According to r2SCAN+D3(BJ), γ-TiCu (space group P4/nmm) (-1.5% (110) biaxial strain) has a DOS within ~0.2 eV of EF of 0.544 states/eV per atom, an average vF of 4.126 10⁵ m/s, a strain energy per atom of 5.886 meV atom⁻¹ and a mean biaxial stress (tension positive) of -4.873 GPa.